When the nearest metal to an H on metal at an O vacancy holding one H (charge +1) in amorphous indium gallium zinc oxide with an atomic ratio of In:Ga:Zn = 4:1:1 is calculated with LAK ΔSCF on r2SCAN geometries (remark: not checked against measurements; a learned potential made the glass; without the cell's charged background, about 0.2 eV higher per unit of positive charge; some sites include a lasting rearrangement of the glass), the mean In 3d core-level binding-energy shift over 8 In sites (relative to the In mean in the defect-free film) is 0.17 eV, the In 3d XPS binding-energy shift from the element's average in the defect-free film (lowest of 8 sites occupied by In) is -0.09 eV, the In 3d BE shift vs. the defect-free film's In mean (highest of 8 sites occupied by In) is 0.54 eV, the mean core-level binding-energy shift ΔE$_{B}$ of In 3d (5 sites bonded to 4 O and 1 H, zero at the In average of the defect-free film) is 0.15 eV and the mean core-level binding-energy shift ΔE$_{B}$ of In 3d (3 sites bonded to 5 O and 1 H, zero at the In average of the defect-free film) is 0.20 eV. When an In atom (neighbours O at 2.03, 2.13, 2.17 and 2.22 Å; H at 1.78 Å; nearest metal Zn at 3.02 Å; 1.78 Å from the defect) at an O vacancy holding two H (charge +2; as one H on metal and a hydroxyl; the missing O was bonded to 3 In; nearest metals In at 2.0 Å, In at 2.1 Å, In at 2.3 Å, Zn at 3.1 Å and In at 3.2 Å) in InGaZnO$_{4}$ (amorphous) is calculated with r2SCAN ΔSCF (remark: not checked against measurements; a learned potential made the glass; without the cell's charged background, about 0.2 eV higher per unit of positive charge), the indium 3d core-level binding energy minus its mean value in the film without defects is 0.03 eV. When an In atom (with a share of the trapped electrons; neighbours O at 2.10, 2.18, 2.19 and 2.25 Å; nearest metal In at 2.83 Å; 3.87 Å from the defect) at interstitial H (charge -1; as a hydroxyl; nearest metals In at 2.6 Å, In at 2.7 Å, In at 2.8 Å, In at 2.8 Å and In at 3.1 Å) in amorphous In2O3 is calculated with HSE06 ΔSCF on r2SCAN geometries (remark: not checked against measurements; a learned potential made the glass; it may ionize in a larger cell; metals trap two of the electrons, and in HSE06 such forms are almost never as stable as charge +1; includes a lasting rearrangement of the glass; without the cell's charged background, about 0.2 eV higher per unit of positive charge), the indium 3d core-level binding energy minus its mean value in the film without defects is -0.35 eV. We ran PBEsol ΔSCF on HSE06 geometries on an In atom (bonded to 3 As at 2.68 to 2.75 Å and 1 In at 3.07 Å; 2.1 Å from the defect's centre; 6.8 Å into the In0.5Ga0.5As from the interface) at an As vacancy (charge +1; 7.9 Å into the In0.5Ga0.5As from the interface) in a stack of Al$_{2}$O$_{3}$ on the cation-terminated In$_{0.5}$Ga$_{0.5}$As(001) surface (remark: atoms' shifts narrowly missed their lab check; one small model of the interface; the alloy is an ordered stand-in) and found that its In 3d BE shift vs. the same atom without the defect is 0.10 eV, its initial-state part of the defect-induced In 3d BE shift (same atom, with vs. without the defect) is 0.22 eV and its final-state component of the In 3d CLS vs. the same atom in the defect-free cell is -0.12 eV. We ran HSE06 ΔSCF on an In atom (bonded to 5 O at 2.12 to 2.35 Å and 1 N at 2.26 Å; bonded to the added N; 1.0 Å into the amorphous InGaZnO4 from the interface) at an O vacancy with added NH (charge +2; 1.4 Å into the amorphous InGaZnO4 from the interface) in a stack of a-Al$_{2}$O$_{3}$ on a-InGaZnO$_{4}$ (remark: atoms' shifts narrowly missed their lab check; one small model of the interface; includes a wider rearrangement of the stack; the passivant doesn't stay bonded at the defect) and found that its In 3d XPS peak shift toward higher binding energy from the average position inside the amorphous InGaZnO$_{4}$ before the defect is introduced is 0.15 eV. When an In atom (with a share of the trapped electrons; neighbours O at 2.11, 2.19, 2.27 and 2.34 Å; nearest metal Zn at 2.88 Å; 1.99 Å from the defect) at an O vacancy (charge 0; the missing O was bonded to 2 In and 2 Zn; nearest metals Zn at 1.7 Å, In at 2.0 Å, Zn at 2.3 Å, In at 2.5 Å and In at 3.2 Å) in amorphous indium gallium zinc oxide with an atomic ratio of In:Ga:Zn = 3:1:2 is calculated with LAK ΔSCF on r2SCAN geometries (remark: not checked against measurements; a learned potential made the glass; it may ionize in a larger cell), the indium 3d core-level binding energy minus its mean value in the film without defects is -0.56 eV. When an In atom (with a share of the trapped electrons; neighbours O at 2.19, 2.22, 2.23 and 2.42 Å; nearest metal Zn at 2.85 Å; 3.47 Å from the defect) at an O vacancy holding one H (charge -1; as H on metal; the missing O was bonded to 1 In, 1 Ga and 2 Zn; nearest metals Zn at 2.0 Å, Ga at 2.0 Å, In at 2.1 Å, Zn at 2.3 Å and Zn at 3.4 Å) in amorphous indium gallium zinc oxide with an atomic ratio of In:Ga:Zn = 1:1:2 is calculated with HSE06 ΔSCF on r2SCAN geometries (remark: not checked against measurements; a learned potential made the glass; it may ionize in a larger cell; metals trap two of the electrons, and in HSE06 such forms are almost never as stable as charge +1; without the cell's charged background, about 0.2 eV higher per unit of positive charge), the indium 3d core-level binding energy minus its mean value in the film without defects is -0.63 eV. When an In atom (with a share of the trapped electrons; neighbours O at 2.10, 2.33 and 2.34 Å; nearest metal Zn at 3.21 Å; 2.38 Å from the defect) at interstitial H (charge -1; as a hydroxyl; nearest metals In at 2.4 Å, Zn at 2.5 Å, In at 2.6 Å, Zn at 2.6 Å and Ga at 3.5 Å) in amorphous indium gallium zinc oxide with an atomic ratio of In:Ga:Zn = 1:1:4 is calculated with r2SCAN ΔSCF (remark: not checked against measurements; a learned potential made the glass; it may ionize in a larger cell; metals trap two of the electrons, and in HSE06 such forms are almost never as stable as charge +1; without the cell's charged background, about 0.2 eV higher per unit of positive charge), the indium 3d core-level binding energy minus its mean value in the film without defects is -0.74 eV.